First-principles data

According to r2SCAN meta-GGA, Ti4CN3 (I4/mmm) has a density of 5.29 g/cm³, a cohesive energy of 6.82 eV/atom and a states at Fermi level of 0.305 per eV per atom.
According to r2SCAN+U, WSi2O6 (C2/c) has a density of 5.02 g/cm³ and an energy above competing phases of 84 meV/atom.
According to r2SCAN+rVV10, BaSCl (Immm, orthorhombic) has a density of 3.55 g/cm³, an energy above competing phases of 36 meV/atom and a cohesive energy of 4.53 eV/atom.
According to r2SCAN+rVV10, Ac$_5$GeTe$_4$ (I4/m, tetragonal) has a density of 7.75 g/cm³, an energy above competing phases of 8 meV/atom, a cohesive energy of 5.00 eV/atom and a states at Fermi level of 0.48 per eV per atom.
At the r2SCAN+U+rVV10 level, magnesium hexafluorotitanate (R-3, rhombohedral) shows a density of 3.13 g/cm³ and an energy above competing phases of -58 meV/atom.
At the r2SCAN+rVV10 level, Rb$_2$GeP$_2$ (Ibam, orthorhombic) shows a density of 3.34 g/cm³, an energy above competing phases of -35 meV/atom and a cohesive energy of 3.06 eV/atom.
At the r2SCAN meta-GGA level, HfTiCu (P4/nmm) shows a density of 9.55 g/cm³, an energy above competing phases of 11 meV/atom, a cohesive energy of 5.12 eV/atom and a states at Fermi level of 0.48 per eV per atom.
At the rev-vdW-DF2 level, Mo$_2$Te$_3$Se (P3m1, trigonal) shows a density of 7.52 g/cm³ and an energy above competing phases of 19 meV/atom.
According to r2SCAN+rVV10, Ca$_3$Ga$_2$O$_6$ (I4/mmm, tetragonal) has a density of 4.43 g/cm³, an energy above competing phases of 59 meV/atom and a cohesive energy of 5.45 eV/atom.
According to optB86b-vdW, Rh$_2$IrTe$_6$ (C2/m, monoclinic) has a density of 8.93 g/cm³, an energy above competing phases of 0 meV/atom and a states at Fermi level of 0.18 per eV per atom.
At the r2SCAN meta-GGA level, BaPtSi (P2$_1$3, cubic) shows a density of 8.04 g/cm³, an energy above competing phases of -170 meV/atom, a cohesive energy of 5.21 eV/atom and a states at Fermi level of 0.20 per eV per atom.
At the r2SCAN meta-GGA level, Ti3C2N (Immm) shows a density of 5.08 g/cm³, an energy above competing phases of -5 meV/atom, a cohesive energy of 7.02 eV/atom and a states at Fermi level of 0.25 per eV per atom.
At the r2SCAN meta-GGA level, MgZnS$_2$ (Pna2$_1$, orthorhombic) shows a density of 3.03 g/cm³, an energy above competing phases of 21 meV/atom and a cohesive energy of 3.57 eV/atom.
According to r2SCAN meta-GGA, double perovskite Sr2ErNbO6 has a density of 6.35 g/cm³ and an energy above competing phases of -42 meV/atom.
According to r2SCAN meta-GGA, Hg$_2$Ni$_2$OF$_6$ (Fd-3m, cubic) has a density of 7.78 g/cm³, an energy above competing phases of -46 meV/atom and a cohesive energy of 3.47 eV/atom.
At the r2SCAN meta-GGA level, TaMo (Cmmm) shows a density of 13.78 g/cm³, an energy above competing phases of 93 meV/atom, a cohesive energy of 6.86 eV/atom and a states at Fermi level of 0.71 per eV per atom.
At the r2SCAN meta-GGA level, TiSn2O4 (P42/mbc) shows a density of 5.38 g/cm³, an energy above competing phases of 23 meV/atom and a cohesive energy of 5.43 eV/atom.
According to r2SCAN meta-GGA, Ni$_3$Ge$_2$ (R-3m, rhombohedral) has a density of 8.24 g/cm³, an energy above competing phases of 6 meV/atom, a cohesive energy of 4.61 eV/atom and a states at Fermi level of 0.60 per eV per atom.
At the r2SCAN meta-GGA level, AlGeAs (R3m, rhombohedral) shows a density of 4.20 g/cm³, an energy above competing phases of 58 meV/atom and a cohesive energy of 3.81 eV/atom.
According to r2SCAN meta-GGA, RbCu$_5$Se$_3$ (Pmma, orthorhombic) has a density of 5.95 g/cm³, an energy above competing phases of 17 meV/atom and a cohesive energy of 3.49 eV/atom.
At the r2SCAN meta-GGA level, AuScO$_2$ (P6$_3$/mmc, hexagonal) shows a density of 8.24 g/cm³, an energy above competing phases of 17 meV/atom and a cohesive energy of 5.71 eV/atom.
According to r2SCAN+rVV10, Ga2ZrF6 (P-3m1) has a density of 3.47 g/cm³, an energy above competing phases of 179 meV/atom and a cohesive energy of 4.89 eV/atom.
At the r2SCAN meta-GGA level, Zr$_2$Fe$_3$Ir (R-3m, rhombohedral) shows a density of 9.67 g/cm³, an energy above competing phases of -3 meV/atom, a cohesive energy of 5.85 eV/atom and a states at Fermi level of 0.68 per eV per atom.
At the r2SCAN+U level, Fe$_{11}$Ti$_5$O$_{24}$ (P1, triclinic) shows a density of 4.93 g/cm³ and an energy above competing phases of 18 meV/atom.